Calculated properties

HSE06 hybrid DFT predicts that Pb$_{2}$STe in No. 65 has an energy relative to the I41/amd order of -24.96 meV/atom.